Computed values

With PBEsol, we obtain for interstitial F in Dy2FeN3 (space group Immm) (remark: with one N atom pushed out of its site, may include the filling of a band) a binding energy for single-F insertion of 1.43 eV.

Calculations on AgCuZnSnTe4 (space group I-4) with r²SCAN yield a magnetization M of 0.00 Bohr magnetons per atom.

With r²SCAN, we obtain for orthorhombic CuCd2GaSe4 (space group Pmn21, orthorhombic) a shear modulus G of 21 GPa and a Young's modulus of 55 GPa.

With the study of a defect in HSE06 (with r2SCAN's lattice and size correction), we obtain for Nb_Ga in Lu3Ga5O12 garnet a depth of the defect donor level from the conduction band edge (HSE06 hybrid functional) of 0.80 eV and a HSE06 depth of the defect's deepest level from the nearer band edge of 1.75 eV.

With r2SCAN+rVV10, we obtain for Hg8Cd3WTe8S4 (space group Cm) a density of 7.27 g/cm^3, an E_hull (compound itself excluded from the hull) of 222 meV per atom, a cohesive energy (E_coh) of 2.27 eV/atom and a DOS(EF) of 0.14 per eV per atom.

With r2SCAN+rVV10, we obtain for BaAg3Te3 (space group P63/m) a shear modulus G of 5 GPa and a Young's modulus of 15 GPa.

With RPBE, we obtain for the (10-13) surface of trigonal Hf2Zr3N4 (space group P-3m1, trigonal) a DFT (RPBE) adsorption energy for O* of -3.39 eV, a DFT (RPBE) adsorption energy for C* of 0.89 eV and a difference in energy of adsorption (C minus O) at the GGA-RPBE level of 4.28 eV.

With r²SCAN, we obtain for Sr20Ta8O39 (space group P1) a V/N of 15.0 A^3/atom.

With derived from HSE06, and from the study of self-trapping (r2SCAN, with the carrier's self-interaction removed), with any spin-orbit correction, we obtain for olivine-type LiScSiO4 a calculated band gap (including any spin-orbit correction) minus the self-trapped hole level depth of 4.54 eV.

With HSE06, we obtain for Cd3Ta(H2PO3)8·4H2O (space group P1) a calculated bandgap energy of 1.44 eV.

With HSE06, we obtain for monoclinic SrSeO3 (space group P21/m, monoclinic) a HSE06 minimum same-k energy spacing from the lowest conduction band to the next near the conduction band minimum (up to 5 eV) of 0.52 eV.

With r²SCAN, we obtain for monoclinic Y5Os2O12 (space group C2/m, monoclinic) a density of 6.79 g/cm^3, an E_hull (compound itself excluded from the hull) of 7 meV per atom and a cohesive energy (E_coh) of 6.71 eV/atom.